Calculated properties

Crystal & Space group & System & Method & Remark & WF [eV] \\
\hline
neptunium diarsenide (NpAs$_{2}$) & P4/nmm & (100) surface plane, 5.9 Å slab & PBEsol+SOC & - & 3.9 \\
La$_{5}$SiTe$_{4}$ & I4/m & (001) surface plane, 12.7 Å slab & GGA-PBEsol & - & 3.0 \\
RbKPt$_{2}$O$_{4}$ & Amm2 & (010) surface plane, 9.5 Å slab & TM & - & 3.5 \\
TaSnSe$_{4}$ & C2/m & two-dimensional crystal, 3-layer stack & r2SCAN+D3(BJ) & doubtful & 5.4 \\
Y$_{4}$Al$_{2}$O & I4/mmm & (100) surface plane, 6.8 Å slab & HSE & - & 2.9 \\
Rh$_{2}$PdSn & I4/mmm & (100) surface plane, 8.1 Å slab & GGA-PBEsol & - & 4.8 \\
1T-tantalum ditelluride & P-3m1 & two-dimensional crystal, 2-layer stack & rVV10 & - & 4.6 \\
Fe$_{3}$Co$_{2}$Ni$_{3}$ & P4mm & (110) surface plane, 3.4 Å slab & r²SCAN & - & 4.5 \\
Zr$_{3}$Ta$_{2}$C$_{5}$ & C2/m & (100) surface plane, 18.7 Å slab & HSE & - & 4.7 \\
MoRh2Al & P4/mmm & (110) surface, 9.9 Å film & r²SCAN & - & 4.6 \\
NiPt & I4$_{1}$/amd & (001) surface plane, 5.7 Å slab & HSE & doubtful & 5.0 \\
B2 GdAl & Pm-3m & (110) surface, 5.1 Å film & r2SCAN+SOC & - & 3.1 \\
Zr2Sn & I4/mmm & (101) surface, 13.8 Å film & r²SCAN & - & 3.1 \\
TiPdGe & P63mc & (11-20) surface, 8.4 Å film & GGA-PBEsol & - & 4.5 \\
Fe7Ir & I4/mmm & (100) surface, 6.0 Å film & GGA-PBEsol & - & 5.0 \\
CuFeSb & - & slab model of the (100) surface, approximately 8 Å thick, with Ag on the outermost Cu sites & HSE & doubtful & 4.5 \\
Mn3N2 & R-3c & (0001) surface, 9.1 Å film & r²SCAN & - & 4.8 \\
Ca$_{5}$Mg & P4/mmm & (110) surface plane, 8.4 Å slab & GGA-PBEsol & - & 2.9 \\
BaCa$_{2}$Mg & P4/mmm & (110) surface plane, 11.1 Å slab & WC & - & 2.6 \\
Ni$_{6}$In$_{2}$C & Fm-3m & (111) surface plane, 17.3 Å slab & r2SCAN+rVV10 & - & 4.9 \\
PtPd3Ni4 & I4/mmm & (100) surface, 3.8 Å film & r2SCAN+rVV10 & - & 5.0 \\
AuAl & P4/nmm & (100) surface plane, 10.6 Å slab & vdW-DF-cx & - & 4.3 \\
CsCl-type RhZn & - & (110) surface plane, 18.9 Å slab & r2SCAN+SOC & - & 4.8 \\
Ti$_{4}$RhCo & P4/mmm & (101) surface plane, 11.4 Å slab & LDA & - & 2.9 \\
HfCoAl$_{2}$ & Cmcm & (001) surface plane, 6.6 Å slab & HISS & - & 3.8 \\
Pt4Pd3Sb & I4/mmm & (100) surface, 4.0 Å film & r²SCAN & - & 5.2 \\
Y6C2N & C2/m & (010) surface, 3.5 Å film & sX-LDA & - & 2.9 \\
Ni$_{2}$Zn$_{2}$Ge & P-3m1 & (10-10) surface plane, 10.2 Å slab & r2SCAN+rVV10 & - & 4.4 \\
ZnRhF$_{6}$ & R-3 & (10-10) surface plane, 5.8 Å slab & GGA-PBEsol & - & 8.0 \\
V$_{2}$MoAu & - & slab model of the (100) surface, film thickness ~9 Å, plane indexed on the ordered lattice, Cu replacing the outermost Au atoms & r²SCAN & doubtful & 3.8 \\
RhSbO$_{4}$ & I4$_{1}$md & (100) surface plane, 9.8 Å slab & r²SCAN & - & 6.3 \\
ScPdGa & Pnma & (001) surface plane, 3.7 Å slab & r2SCAN+SOC & - & 4.3 \\